Calculated properties

Hf₃Si₂ (P4/mbm), substitutional Bi impurity at the Si site (Bi(Si)), 1/12 substitution / HSE06 hybrid DFT / substitution energy: 2.29 eV
YAg5 (F-43m), Pt substituting for Ag (6-fold site), 1 in 20 / r2SCAN+SOC (remark: doubtful: it includes the strain energy of another functional's geometry) / substitution energy: -1.00 eV